Within DD-PBE0 on HSE06 geometries, copper on the zirconium site in m-ZrO2 (charge +1, spin 1, about C1 symmetry, nucleus: Zr with 7 O at 2.04 to 2.36 Å, 2.36 Å from the atom with the most spin) (remark: hardly checked against measurements for such a metal; a lower, rearranged state exists; the isotropic part lacks core polarization) is found to have a ⁹¹Zr dipolar hyperfine term T (A∥ = a_iso + 2T) of -0.30 MHz.
Gallium on the hafnium site in monoclinic HfZrO4 (Pc, No. 7) (polar orthorhombic phase, Hf and Zr in alternate (001) planes, charge +1, spin 1, about C1 symmetry, nucleus: Zr with 7 O at 2.02 to 2.35 Å, 2.35 Å from the atom with the most spin) was studied in PBEsol on HSE06 geometries (remark: a lower, rearranged state exists; the isotropic part lacks core polarization), where its ⁹¹Zr dipolar hyperfine term T (A∥ = a_iso + 2T) equals 0.13 MHz.